Computed values

AgHS in Aem2, selenium incorporated on the sulfur sublattice (Se_S), sublattice concentration 1/8; rVV10; lattice constant a: 4.927 Å; unit cell dimension b: 7.485 Å; cell parameter along the c axis: 6.255 Å; mean dopant–nearest-neighbour distance: 1.505 Å; lattice volume change on a per-atom basis: 2.022 %
IrIn6Se2S in P1; PBEsol; N(E) within ~0.4 eV of E_F: 0.238 states/eV per atom; arithmetic mean of the Voigt and Reuss shear moduli: 13.37 GPa; Hill-averaged Young's modulus: 35.69 GPa; Poisson's ratio (Hill): 0.335
(110)-oriented MgLa2 surface in P4/mmm, 10.6 Å thick layer; r2SCAN; N(E) within ~0.2 eV of E_F: 1.297 states/eV per atom
Li2TlCl3 in P-4m2; HISS; bulk modulus K: 27 GPa